{"formula": "Zr2TiIr2In3", "sg": "No. 38", "xc": "PET-OMat-S (machine-learned potential)", "shear modulus (Hill average) [GPa]": 56.84, "Young's modulus (Hill average) [GPa]": 147.8, "Poisson's ratio (Hill average)": 0.300, "longitudinal speed of sound in a polycrystal [km/s]": 4.420, "transverse speed of sound in a polycrystal [km/s]": 2.363, "elastic Debye temperature [K]": 291.6}